Simulation summary

Compound; Space group; System; Method; Work function φ [eV]
LaIr; P63/mmc; (10-10) surface, 15.4 Å film; DFT-r2SCAN; 2.1
Ti3Te4; C2/m; (110) facet, 10.7 Å thick; DFT (LDA); 4.6